crystal	symmetry	expt.	functional	remark	result
CsBrF	I4/mmm	-	DFT-r2SCAN	-	cell volume per atom 30.9 A^3/atom
BaAlGeH	P3m1	-	an independent-particle absorption spectrum (r²SCAN+rVV10, shifted to HSE06's gap)	-	optical birefringence at 589 nm 1.108; 589 nm refractive index 4.61; calculated absorption onset offset E_onset − Eg 0.43 eV
Ag2BaS2	R-3m	-	DFT-r2SCAN	-	ion-clamped dielectric constant (r²SCAN) 6.77
YTe2	P4/nmm	-	phonons alone in PBEsol, at 300 K	-	electron mean free path at room temperature 11.1 nm
Au3Na4	I-43d	-	DFT-PBEsol	-	ΔEf -0.09 eV/atom
CuLiO	I4/mmm	-	DFT-r2SCAN	-	calculated Kane parameter Ep for the transition across the lowest direct bandgap 1.52 eV
Ga3W2Ti3H	P63/mcm	-	a learned potential, quasi-harmonic to first order, on a structure that the potential relaxed and DFT didn't	-	αc (300 K, MLIP) 13.5 ppm/K
ZnCoPO5H	P-1	-	r²SCAN+U	-	calculated density 3.70 g/cm³; formation energy with respect to competing phases -7 meV/atom
Bi2LiSbO6	R3	-	DFT-HSE06	without LO-TO splitting	highest Γ-point phonon frequency 675 cm⁻¹
Al2Br3Cl3	P31m	-	r²SCAN+rVV10	-	ΔEf -1.53 eV/atom
CaVB4	P6/mmm	-	DFT-PBEsol	-	magnetization M 0.00 μ_B/atom
Be4AgSc	P-6m2	-	DFT-r2SCAN	-	cell volume per atom 12.3 A^3/atom
PdCaBr6	R-3	-	rev-vdW-DF2	-	cell volume per atom 28.1 A^3/atom
SrLi2Te2	P-3m1	-	DFT-HSE06	-	ΔEf -1.48 eV/atom
Pt2BaRa3	R3m	-	isotropic Eliashberg theory in PBEsol	-	isotropic Eliashberg Tc 0.0 K
GaNb2TaC2	P63/mmc	-	DFT-r2SCAN	-	cell volume per atom 13.3 A^3/atom
CuBa2PO	P63/mmc	-	DFT-r2SCAN	-	ΔEf -1.61 eV/atom
Sc2S3O12	R-3c	-	the Bethe-Salpeter equation (on r²SCAN's bands)	-	lowest singlet exciton binding energy from the Bethe–Salpeter equation 1.658 eV; energy of the first bright exciton relative to the lowest singlet exciton 171 meV; offset above S1 of the lowest singlet exciton that is not optically dark 163 meV; total oscillator strength of the first bright excitonic transition 0.30 per nm³; first bright exciton's oscillator strength in its most strongly absorbed polarisation 0.3 per nm³; ΔEST 52.9 meV
CsSnBr3	Cmc21	-	r²SCAN+rVV10	-	calculated density 4.22 g/cm³; formation energy with respect to competing phases 19 meV/atom; cohesive energy per atom 3.08 eV/atom
Zr2MnLi4I12	P-31m	-	r²SCAN+rVV10	-	magnetization M 0.00 μ_B/atom
GaS	R-3m	GaS (P63/mmc): density 3.86 g/cm³ (298 K)	vdW-DF-cx	-	calculated density 3.91 g/cm³; formation energy with respect to competing phases 6 meV/atom
CsClF4	Cmmm	-	DFT-HSE06	-	magnetization M 0.00 μ_B/atom
OsIrBe2Si	P4/nmm	-	DFT-r2SCAN	-	magnetization M 0.00 μ_B/atom
Tl2CdSnTe4	I-42m	-	r²SCAN+rVV10	-	ΔEf -0.38 eV/atom